DFT results

Q: What does rigid-ion Morse (force field) give for TiZrSr2O6 (Amm2) (Amm2 starting geometry) (remark: doubtful)?
A: The bulk modulus is 175 GPa.